First-principles data

Task: estimate the PET-OMat-S+D3(BJ) (machine-learned potential) result for Cd3 Mg2 S3 Te2 (R3m) (-0.8% [11-20] uniaxial strain).
Answer: lowest optical phonon at the zone centre (negative if imaginary) 20.03 cm⁻¹